Computed values

gas-phase ligand exchange between GeCl4 and Si2H6 to form GeHCl3 and SiH3SiH2Cl | ωB97M-V//ωB97X-D3(BJ) | Eckart tunnelling factor κ at 100 °C for the highest TS 1.1 | Eckart tunnelling factor κ at 200 °C for the highest TS 1 | Eckart tunnelling factor κ at 300 °C for the highest TS 1 | Eckart tunnelling factor κ at 400 °C for the highest TS 1
elementary step 1,3-cyclohexadiene* → cyclo[CH2CHCHCHCHCH]* + H* over W(110), chd: 1,3-cyclohexadiene | harmonic transition-state theory on r2SCAN+rVV10//rev-vdW-DF2 (remark: the same calculation in rev-vdW-DF2 missed its lab check on barriers) | log10(kf/s⁻¹) at 200 °C 11.3 | log10(kf/s⁻¹) at 300 °C 11.7 | log10(kf/s⁻¹) at 400 °C 12.0 | log10 of the reverse rate coefficient in s⁻¹ per surface site at 300 °C, for unit coverages of the reacting species 3.9 | log₁₀ of the surface reaction probability per collision from the gas phase at 300 °C 0.0
electron-impact fragmentation of GeF4(PH3) gas into the cation GeF3(PH3)⁺ and the atomic anion F⁻ | ωB97M-V//ωB97X-D3(BJ) (remark: not checked against measurements) | 0 K thermochemical limit for the reaction 8.88 eV
reaction HCl* → Cl* + H* on Si-terminated tetragonal MoSi2(112) precovered with 4.8 Si per nm², in-plane cell area 1.24 nm² | harmonic transition-state theory on optB88-vdW//rev-vdW-DF2 (remark: the same calculation in rev-vdW-DF2 missed its lab check on clean surfaces' barriers; an adsorbed state may be short-lived) | log10 of the reverse rate coefficient in s⁻¹ per surface site at 300 °C, for unit coverages of the reacting species -2.4
the reaction Al(CH3CH(CH2)CH3)2(Cp)* → Al(CH3CH(CH2)CH3)2* + (Cp)* on Al/Ni-terminated NiAl(110) | harmonic transition-state theory on RPBE//rev-vdW-DF2 (remark: no saddle, as the path falls straight to the products; the reactant is unbound in this method, so this means little) | log10(kf/s⁻¹) at 200 °C 12.9 | log10(kf/s⁻¹) at 300 °C 12.7 | log10(kf/s⁻¹) at 400 °C 12.6
gaseous CoI2, 10 Pa in N2 diluent (100 Pa) | unimolecular rate theory on PBE0-D3(BJ) (remark: the same calculation in ωB97M-V missed its lab check on main-group rates; spin-orbit coupling is treated only roughly) | upper bound on the total one-step unimolecular decomposition rate constant, as log10(k/s⁻¹), at 100 °C -28.4 | upper bound on the total one-step unimolecular decomposition rate constant, as log10(k/s⁻¹), at 200 °C -20.2 | upper bound on the total one-step unimolecular decomposition rate constant, as log10(k/s⁻¹), at 300 °C -14.9 | upper bound on the total one-step unimolecular decomposition rate constant, as log10(k/s⁻¹), at 400 °C -11.3
bare Ir(111), C atom (bonded to H, 2 C and Pt, and to Ir of the surface) of intact adsorbed Pt(MeCp)Me3, coverage 0.98 per nm² | PBEsol ΔSCF on r2SCAN+rVV10 geometries (remark: not checked against measurements) | core-level C 1s binding-energy shift (relative to C bonded to H, 2 C and Pt in gaseous Pt(MeCp)Me3, 1.41, 1.43 and 2.33 Å from its heavy neighbours, after adding the adsorbate-free surface's work function) -0.30 eV
α-cristobalite SiO2(101) with 4.9 Q³ silanols/nm², Cl atom (in Cl3H2HfO3Zr; bonded to Hf; accepting an H bond from O; one of 3 alike) of the adsorbed product of the step Zr-O-H* + HfCl4 → Zr-O-HfCl3* + HCl (earlier: ZrCl4 binds at O-H and loses Cl as HCl, then H2O replaces the grafted group's Cl with OH, releasing HCl (three times)), adsorbate coverage of 0.61 per nm² | r2SCAN on r2SCAN+rVV10 geometries (remark: the product may have lower forms) | Bader charge on Cl in the ground state -0.67 e | net Bader charge of the core-ionized chlorine atom, core-hole charge included 0.07 e | core-hole-induced increase in the adsorbate's Bader electron count (overestimates CT) 0.08 | CLS_max − CLS_min for Cl 2p3/2 over like atoms (initial state) 0.28 eV
Al in place of Zr paired with a vacancy of O at the 180° domain wall on (100) in polar orthorhombic (Pca21) ZrO2, with the tetragonal pattern reversed and the polar layers in register, charge +1, defect at (0, 0, 0) and (-0.25, -0.25, 0.25) of the non-polar parent's cell, 3-fold O site, one defect per 51 Å² of wall | r2SCAN+rVV10 (remark: not checked against measurements; the wall slides freely from some places; uncorrected for its images' field, which can attract the wall) | defect binding energy at the domain wall, where positive values favor binding 0.648 eV
reaction Mo(N(CH3)2)4(NH2)* → Mo(N(CH3)2)3(NH2)* + N(CH3)2* on Mo/N-terminated β-Mo2N(001) | rev-vdW-DF2 (remark: this method missed its lab check) | energy barrier for the surface reaction from the adsorbed initial state 0.16 eV
MoO2I adsorbate on Mo3Si(110), Si-terminated | RPBE//rev-vdW-DF2 (remark: the same calculation in rev-vdW-DF2 missed its lab check on binding energies) | harmonic-oscillator adsorption free energy at 10 Pa, 200 °C -1.57 eV | harmonic-oscillator adsorption free energy at 10 Pa, 300 °C -1.26 eV | harmonic-oscillator adsorption free energy at 10 Pa, 400 °C -0.95 eV
monoclinic HfO2 (P2_1/c), titanium on the hafnium site, charge -1, spin 1/2, about C1 symmetry, nucleus: O with 3 Hf at 2.11 to 2.21 Å and 1 Ti at 2.19 Å, 2.19 Å from the atom with the most spin | DD-PBE0 on HSE06 geometries | Fermi contact hyperfine coupling a_iso of ¹⁷O 1.52 MHz | axial component of the ¹⁷O hyperfine tensor, (A∥ − A_iso)/2 -2.02 MHz | oxygen-17 quadrupole coupling constant (QCC) 0.66 MHz | atomic spin population (Voronoi partitioning) 0.015 electrons